Computed values

According to PBEsol, Cd1 Mg1 Te3 Zn1 (P3m1) has a density of states within about 0.2 eV of the Fermi level of 0.347 states/eV per atom.